Computed values

baddeleyite-type hafnium dioxide, As substituting for O (As_O), O site surrounded by 3 Hf atoms averaging 2.08 Å away, m_tot(q = +7) = 0 μB, m_tot(q = +6) = 1 μB by DD-r²SCAN (remark: it has rearranged away from the named sites; one charge is never the lowest (negative U); an unsure charge correction) => charge-state transition level (6+/7+) referenced to the VBM 2.57 eV, charge-state transition level (6+/7+) under the CBM 4.01 eV
4H-carborundum, Au substituting for Si (Au_Si), h configuration on the Si sublattice, M(q = -2) = 1 μ_B, M(q = -3) = 0 μ_B by HSE06 => charge-state transition level (3-/2-) referenced to the VBM 2.67 eV, charge-state transition level (3-/2-) under the CBM 0.48 eV
Ni adatom defect in free-standing monolayer WS2 (2H phase) by r²SCAN+rVV10 (remark: such values missed their lab check) => charge-state transition level (0/1+) referenced to the VBM -0.03 eV, charge-state transition level (0/1+) under the CBM 2.00 eV, position of the +1/0 defect transition level relative to E_vac -5.98 eV
zinc atom replacing tin in a free-standing 1T-SnS2 monolayer by HSE06 (remark: the same atoms are lower as another defect; one charge is never the lowest in HSE06 (negative U); such values missed their lab check) => charge-state transition level (0/1+) referenced to the VBM 0.35 eV, charge-state transition level (0/1+) under the CBM 2.17 eV, position of the +1/0 defect transition level relative to E_vac -7.09 eV
additional molybdenum atom in the amorphous Zn2SiO4 matrix, mean of per-cell minimum-energy sites by HSE06 on r²SCAN geometries (remark: not checked against measurements; a learned potential made the glass) => charge-state transition level (3+/4+) referenced to the VBM 1.45 eV
tetragonal perovskite lead titanium oxide, F interstitial (F_i) by DD-RSH-CAM (remark: a lower state may be missing; the guest may have taken a host atom's site; this method missed its lab check) => charge-state transition level (1-/1+) referenced to the VBM 1.30 eV, charge-state transition level (1-/1+) under the CBM 2.58 eV
fluorite calcium difluoride, O substituting for F (O_F), lowest-energy configuration for each charge state by r2SCAN (remark: not checked against measurements) => charge-state transition level (1-/0) referenced to the VBM 3.08 eV, pressure coefficient of ε(0/-1) − E_V 21 meV/GPa, d(E_C − E_T)/dp, 0/-1 level 46 meV/GPa
beta-trisilicon tetranitride, native N interstitial (N_i), spin state with total moment 0 μB for defect charge +1 and 1 μB for defect charge 0 by HSE06 => charge-state transition level (0/1+) referenced to the VBM 1.17 eV, charge-state transition level (0/1+) under the CBM 4.59 eV
C (carbon) in Fd-3m, N interstitial (N_i), lowest-energy configuration for each charge state by DD-r²SCAN => charge-state transition level (1-/0) referenced to the VBM 4.27 eV, pressure coefficient of ε(0/-1) − E_V 1 meV/GPa, d(E_C − E_T)/dp, 0/-1 level 4 meV/GPa
additional zinc atom in the amorphous Al2O3 matrix, mean of per-cell minimum-energy sites by r2SCAN (remark: not checked against measurements; a learned potential made the glass) => charge-state transition level (0/2+) referenced to the VBM 2.82 eV
diamond-cubic germanium, substitutional Cr (Cr_Ge) by r²SCAN with HSE06 band edges (remark: an unsure finite-size correction; spin-orbit coupling matters here, and is left out; less sure for a partly filled d or f shell; this method missed its lab check) => charge-state transition level (1-/0) referenced to the VBM 0.35 eV, charge-state transition level (1-/0) under the CBM 0.41 eV; vs lab value: Ge (Fd-3m): defect level above the valence band = 0.12 eV (for Cr, 300 K, acceptor)
substitutional N on the O site in amorphous In-Ga-O (In:Ga = 2:1), O site with Ga–O = 1.81 Å and In–O = 2.14, 2.28 Å before defect formation by HSE06 (remark: a learned potential made the glass; not checked against measurements, and a related check on crystals missed; one site in one model) => charge-state transition level (1-/1+) referenced to the VBM 1.99 eV
Te_int inside the layer in free-standing GaTe monolayer by r²SCAN+rVV10 with spin–orbit coupling (remark: the same atoms are lower as another defect; such values missed their lab check) => charge-state transition level (0/1+) referenced to the VBM -0.25 eV, charge-state transition level (0/1+) under the CBM 1.96 eV, position of the +1/0 defect transition level relative to E_vac -5.65 eV, charge-state transition level (2-/0) referenced to the VBM 1.92 eV, charge-state transition level (2-/0) under the CBM -0.21 eV, position of the 0/-2 defect transition level relative to E_vac -3.49 eV
zinc blende aluminium phosphide, Ta substituting for Al (Ta_Al) by HSE06 (remark: spin-orbit coupling matters here, and is left out; less sure for a partly filled d or f shell) => charge-state transition level (1+/2+) referenced to the VBM 0.69 eV, charge-state transition level (1+/2+) under the CBM 1.60 eV, charge-state transition level (0/1+) referenced to the VBM 1.32 eV, charge-state transition level (0/1+) under the CBM 0.96 eV
Zr interstitial inside the layer of free-standing monolayer 1T-ZrSe2 by rev-vdW-DF2 (remark: a shallow level, mostly set by the cell's size; depends on the cell's size; such values missed their lab check) => charge-state transition level (1+/2+) referenced to the VBM 0.07 eV, charge-state transition level (1+/2+) under the CBM 0.39 eV, position of the +2/+1 defect transition level relative to E_vac -5.69 eV
A-type lanthanum(III) oxide, Mn substituting for La (Mn_La), spin state with total moment 2 μB for defect charge +4 and 1 μB for defect charge +3 by HSE06 (remark: the spin is unsure; may be a broken-symmetry spin state; the host itself traps this carrier about as well) => charge-state transition level (3+/4+) referenced to the VBM 0.39 eV, charge-state transition level (3+/4+) under the CBM 4.84 eV